First-principles data

According to HSE, a complex of a substitutional scandium impurity at the hafnium site and a substitutional magnesium impurity at the hafnium site in monoclinic HfO₂ in P2₁/c (charge 0, spin 1/2, about C1 symmetry, nucleus: O with 1 O at 1.33 Å, 1 Mg at 2.28 Å and 1 Hf at 2.31 Å, 1.33 Å from the atom with the most spin) has a smallest-magnitude principal value of the ¹⁷O hyperfine tensor of 35.9 MHz, a ¹⁷O principal hyperfine coupling constant (middle by magnitude) of 39.5 MHz, a largest-magnitude principal value of the ¹⁷O hyperfine tensor of -197 MHz and a core-polarisation term of the isotropic ¹⁷O HFCC of 64.0 MHz.

According to HSE, a complex of a substitutional silicon impurity at the hafnium site and a substitutional lanthanum impurity at the zirconium site in hafnium zirconium oxide (HfZrO₄) in Pc (polar orthorhombic phase, Hf and Zr in alternate (001) planes, charge 0, spin 1/2, about C1 symmetry, nucleus: O with 2 Hf at 2.09 to 2.22 Å, 1 O at 2.19 Å and 1 Zr at 2.20 Å, 2.19 Å from the atom with the most spin) (remark: a lower, rearranged state exists) has a smallest-magnitude principal value of the ¹⁷O hyperfine tensor of -7.26 MHz, a ¹⁷O principal hyperfine coupling constant (middle by magnitude) of -8.55 MHz, a largest-magnitude principal value of the ¹⁷O hyperfine tensor of -185 MHz and a core-polarisation term of the isotropic ¹⁷O HFCC of 50.7 MHz.

According to HSE, a complex of a hydrogen interstitial and a hydrogen interstitial in zircon (ZrSiO₄) (charge -1, spin 1/2, about C1 symmetry, nucleus: O with 1 Si at 1.61 Å and 2 Zr at 2.18 to 2.19 Å, 2.19 Å from the atom with the most spin) (remark: this charge is never the stable one) has a smallest-magnitude principal value of the ¹⁷O hyperfine tensor of 1.50 MHz, a ¹⁷O principal hyperfine coupling constant (middle by magnitude) of 5.95 MHz, a largest-magnitude principal value of the ¹⁷O hyperfine tensor of 6.34 MHz and a core-polarisation term of the isotropic ¹⁷O HFCC of 0.52 MHz.

At the HSE level, a substitutional gallium impurity at the zirconium site in baddeleyite (ZrO₂) (charge 0, spin 1/2, about C1 symmetry, nucleus: O with 1 Ga at 2.03 Å and 2 Zr at 2.03 to 2.05 Å, 2.71 Å from the atom with the most spin) (remark: a lower, rearranged state exists) shows a smallest-magnitude principal value of the ¹⁷O hyperfine tensor of 1.31 MHz, a ¹⁷O principal hyperfine coupling constant (middle by magnitude) of 1.40 MHz, a largest-magnitude principal value of the ¹⁷O hyperfine tensor of -9.79 MHz and a core-polarisation term of the isotropic ¹⁷O HFCC of 2.79 MHz.

According to HSE, a complex of a hydrogen interstitial and a substitutional hafnium impurity at the yttrium site in cubic Y₂O₃ in Ia-3 (charge +1, spin 1/2, on the Y site with 6 O at a mean 2.28 Å, about C1 symmetry, nucleus: O with 4 Y at 2.26 to 2.33 Å and 1 H at 2.42 Å, 2.42 Å from the atom with the most spin) (remark: this charge is never the stable one) has a smallest-magnitude principal value of the ¹⁷O hyperfine tensor of -7.01 MHz, a ¹⁷O principal hyperfine coupling constant (middle by magnitude) of -7.15 MHz, a largest-magnitude principal value of the ¹⁷O hyperfine tensor of -48.4 MHz and a core-polarisation term of the isotropic ¹⁷O HFCC of 11.7 MHz.

At the HSE level, a complex of a substitutional magnesium impurity at the gallium site and a substitutional fluorine impurity at the oxygen site in monoclinic Ga₂O₃ (charge +1, spin 1/2, on the O site with 3 Ga at a mean 1.91 Å and the Ga site with 6 O at a mean 2.00 Å, about C1 symmetry, nucleus: O with 3 Ga at 1.84 to 1.97 Å, 3.04 Å from the atom with the most spin) shows a smallest-magnitude principal value of the ¹⁷O hyperfine tensor of 0.07 MHz, a ¹⁷O principal hyperfine coupling constant (middle by magnitude) of 0.18 MHz, a largest-magnitude principal value of the ¹⁷O hyperfine tensor of -12.0 MHz and a core-polarisation term of the isotropic ¹⁷O HFCC of 3.18 MHz.

At the HSE level, a substitutional iridium impurity at the aluminum site in α-Al₂O₃ in R-3c (charge +2, spin 1, about C1 symmetry, nucleus: O with 3 Al at 1.91 to 2.12 Å and 1 Ir at 1.96 Å, 1.96 Å from the atom with the most spin) shows a smallest-magnitude principal value of the ¹⁷O hyperfine tensor of 1.69 MHz, a ¹⁷O principal hyperfine coupling constant (middle by magnitude) of 2.82 MHz, a largest-magnitude principal value of the ¹⁷O hyperfine tensor of -16.6 MHz and a core-polarisation term of the isotropic ¹⁷O HFCC of 4.10 MHz.